Computed values

According to PBEsol, a neutral Ta monovacancy in Ta$_{2}$BP [P6$_{3}$/mmc, No. 194] (32-atom supercell, referenced to the pure elements) has a defect formation energy of 5.94 eV.
According to LDA, a neutral Li interstitial in K$_{3}$CuC$_{4}$N$_{4}$ [R3c, No. 161] (24-atom supercell, referenced to the pure elements) (remark: doubtful: it includes the strain energy of another functional's geometry) has a defect formation energy of 0.54 eV.
At the PET-OMat-S (machine-learned potential) level, a neutral S interstitial in In$_{2}$STe$_{2}$ [Fdd2, No. 43] (30-atom supercell, referenced to the pure elements) shows a defect formation energy of 0.25 eV.
According to r²SCAN, a neutral Pt-on-Pd antisite in Sc$_{4}$RhPt$_{2}$Pd [R-3m, No. 166] (32-atom supercell, referenced to the pure elements) has a defect formation energy of -0.64 eV.
According to HSE06, a neutral Ag vacancy in BaAg3Te3 [R-3] (28-atom cell, from the pure elements) (remark: doubtful: it includes the strain energy of another functional's geometry) has a defect formation energy of 1.50 eV.
According to PBEsol, a neutral In monovacancy in ordered InTe$_{0.5}$Se$_{0.5}$ [R-3m, No. 166] (28-atom supercell, referenced to the pure elements) has a defect formation energy of 0.14 eV.
At the r2SCAN+SOC level, a neutral Cu monovacancy in Ag$_{5}$Cu [P4/mmm, No. 123] (24-atom supercell, Cu-rich conditions) (remark: doubtful: it includes the strain energy of another functional's geometry) shows a defect formation energy of 0.44 eV.
At the HSE06 level, a neutral Ni-on-Pt antisite (next to 7 Ni and 5 Pt) in Pt7Ni5 [P2/m] (24-atom cell, Pt-rich) (remark: doubtful: it includes the strain energy of another functional's geometry) shows a defect formation energy of 0.59 eV.
According to HSE06, a neutral Pd monovacancy (site 3 of 3) in Lu$_{3}$Pd$_{4}$ [R-3, No. 148] (28-atom supercell, Lu-rich conditions) (remark: doubtful: it includes the strain energy of another functional's geometry) has a defect formation energy of 0.05 eV.
According to r²SCAN, a neutral Ni-on-Pt antisite in MgPt$_{2}$Ni [P4/mmm, No. 123] (32-atom supercell, referenced to the pure elements) has a defect formation energy of 0.96 eV.
At the PBEsol level, a neutral Pt-on-Sn antisite in Pt5AlSn [P4/mmm] (28-atom cell, from the pure elements) shows a defect formation energy of 1.94 eV.
At the SevenNet-l3i5 (machine-learned potential) level, a neutral In-on-Sn antisite in Sr$_{2}$PdIn$_{2}$Sn$_{4}$ [I4/mmm, No. 139] (36-atom supercell, referenced to the pure elements) shows a defect formation energy of -0.21 eV.
According to optB88-vdW, a neutral S monovacancy (site 3 of 6) in Cd$_{5}$Zn$_{2}$S$_{6}$Se [R3m, No. 160] (42-atom supercell, referenced to the pure elements) (remark: doubtful: it includes the strain energy of another functional's geometry) has a defect formation energy of 2.50 eV.
According to AM05, a neutral Ag monovacancy in Ca$_{2}$YAgSe$_{4}$ [P2/m, No. 10] (32-atom supercell, referenced to the pure elements) (remark: doubtful: it includes the strain energy of another functional's geometry) has a defect formation energy of 0.45 eV.
According to PBEsol, a neutral In interstitial in Sr$_{2}$Pd$_{3}$InSn$_{4}$ [P-4m2, No. 115] (30-atom supercell, referenced to the pure elements) has a defect formation energy of 0.81 eV.
According to SevenNet-l3i5 (machine-learned potential), a neutral In vacancy (12-fold site) in Ag4CuIn [Cm] (36-atom cell, from the pure elements) has a defect formation energy of 0.44 eV.
At the r²SCAN level, a neutral Be vacancy (10-fold site) in Be17Ta2 [R-3m] (38-atom cell, Ta-rich) shows a defect formation energy of 1.41 eV.
At the BEEF-vdW level, a neutral Co-on-Mo antisite in MoCo$_{2}$Al [Fm-3m, No. 225] (32-atom supercell, referenced to the pure elements) shows a defect formation energy of -0.22 eV.
According to PBEsol, a neutral Sn-on-In antisite in Zr$_{2}$InSn [P4/mmm, No. 123] (32-atom supercell, referenced to the pure elements) has a defect formation energy of -0.16 eV.
At the PBEsol level, a neutral Zn monovacancy (site 3 of 3) in MgHg$_{2}$Zn$_{3}$Te$_{6}$ [P3m1, No. 156] (48-atom supercell, referenced to the pure elements) (remark: doubtful) shows a defect formation energy of 1.89 eV.
At the PET-MAD-S 1.6 (machine-learned potential) level, a neutral W monovacancy in TaWMoP$_{3}$ [R3, No. 146] (24-atom supercell, referenced to the pure elements) shows a defect formation energy of 0.94 eV.
According to PBEsol, a neutral Rh monovacancy in RhNiCu$_{2}$ [R-3m, No. 166] (36-atom supercell, referenced to the pure elements) has a defect formation energy of 1.41 eV.
According to MACE-MPA-0 (machine-learned potential), a neutral S interstitial in Mo2S3Te [P2/m] (24-atom cell, from the pure elements) (remark: doubtful: it includes the strain energy of another functional's geometry) has a defect formation energy of 1.12 eV.
At the PET-OMAD-S (machine-learned potential) level, a neutral Si monovacancy in Zr$_{3}$TaSi$_{2}$ [Fmm2, No. 42] (36-atom supercell, referenced to the pure elements) shows a defect formation energy of 3.49 eV.
According to r2SCAN+SOC, a neutral Pd vacancy in YPtPdIn [P63mc] (32-atom cell, from the pure elements) (remark: doubtful: it includes the strain energy of another functional's geometry) has a defect formation energy of 1.47 eV.
At the PBEsol level, a neutral Ge interstitial in Ba$_{3}$Ge$_{4}$ [Cmmm, No. 65] (28-atom supercell, Ba-rich conditions) shows a defect formation energy of 1.70 eV.
According to r²SCAN, a neutral Au-on-La antisite in Ba$_{3}$LaAu$_{4}$ [P4/mmm, No. 123] (32-atom supercell, referenced to the pure elements) (remark: doubtful) has a defect formation energy of 1.57 eV.
At the PET-MAD-S 1.6 (machine-learned potential) level, a neutral Ta interstitial in Ba$_{3}$Sc$_{2}$TaO$_{9}$ [P-3m1, No. 164] (30-atom supercell, referenced to the pure elements) shows a defect formation energy of 1.50 eV.
According to r²SCAN, a neutral Rh-on-Ru antisite in RuRh$_{2}$Al$_{3}$ [P4/mmm, No. 123] (24-atom supercell, referenced to the pure elements) has a defect formation energy of -1.01 eV.
At the HSE06 level, a neutral Al monovacancy (site 1 of 3) in ordered Ga$_{0.25}$Al$_{0.75}$Sb [Pm, No. 6] (32-atom supercell, referenced to the pure elements) (remark: doubtful: it includes the strain energy of another functional's geometry) shows a defect formation energy of 3.42 eV.
According to WC, a neutral Se monovacancy (site 2 of 2) in MgZn$_{5}$Se$_{2}$Te$_{4}$ [P3m1, No. 156] (36-atom supercell, referenced to the pure elements) (remark: doubtful: it includes the strain energy of another functional's geometry) has a defect formation energy of 3.53 eV.
According to HSE06, a neutral Te monovacancy (site 3 of 7) in Nb$_{3}$WSeTe$_{7}$ [Cm, No. 8] (36-atom supercell, referenced to the pure elements) (remark: doubtful: it includes the strain energy of another functional's geometry) has a defect formation energy of 2.68 eV.